| Formula | Space group | System | Functional | Remark | Surface formation energy [J/m²] |
|---|---|---|---|---|---|
| monoclinic Hf₃Co₂Pd₁₃Sn₂ intermetallic | C2/m | (201̄) facet | DFT (PBEsol) | - | 1.86 |
| rhombohedral K₂GeSiB₆ | R3m | (011̄8) facet | DFT (r2SCAN) | may be polar | 1.27 |
| orthorhombic MoFe₂B₄ (molybdenum iron boride) | Immm | (121) facet | DFT (r2SCAN) | - | 2.02 |
| cubic technetium mononitride | Pm3̄m | (221) facet | DFT (r2SCAN) | - | 2.07 |